DFT results

crystal; system; theory; remark; mean ICOHP of the intact back bonds to Si before the modification (surface Si bonded to 1 F of the added atoms) [eV]; mean ICOHP of the intact back bonds to Si after the modification (surface Si bonded to 1 F of the added atoms) [eV]
silicon (100)-(2×1) with a single chlorine on each dimer atom, after 0.8 Cl per nm² are replaced by fluorine; 1.18 nm² supercell; r²SCAN+rVV10; from a provisional projection; -5.29; -5.44